Computed values

a Ge dangling bond (backed by three Ge) near the interface of GeO2 on Ge(001), 1.5 Å into the Ge from interface 2, total charge 0, reaction: Ge-H → bare Ge + H in a nearby bond by HISS (remark: one path at one site in one model; not checked against measurements) -> forward barrier 2.30 eV, reverse barrier 0.74 eV, reaction energy (final less initial state) 1.57 eV
near-interface C dangling bond with three Si back-bonds at SiO$_2$ on both polar faces of 4H-SiC, in model 4, 0.8 Å into the 4H-SiC from interface 2, the C face, (000-1), of 4H-SiC against SiO2, total charge 0, reaction: C• + H2 → C-H + H by RPBE (remark: one path at one site in one model; the same calculation in HSE06 missed its lab check) -> forward barrier 0.09 eV
•N≡Ga3 center near the interface of Al$_2$O$_3$ on GaN(0001), 1.1 Å into the GaN from interface 2, the N face, (000-1), of GaN against Al2O3, total charge 0, reaction: N-H → bare N + H on a nearby anion by r2SCAN meta-GGA (remark: one path at one site in one model; not checked against measurements) -> forward barrier 2.15 eV
a Si dangling bond (backed by two Si and one O) near the interface of SiO2 on Si0.75Ge0.25(001) strained to Si, 0.7 Å into the Si0.75Ge0.25 from interface 2, total charge 0, reaction: Si-H → H in one of that atom's back bonds by HSE06 hybrid DFT (remark: one path at one site in one model; this method missed its lab check) -> forward barrier 1.94 eV, reverse barrier 0.03 eV, reaction energy (final less initial state) 1.91 eV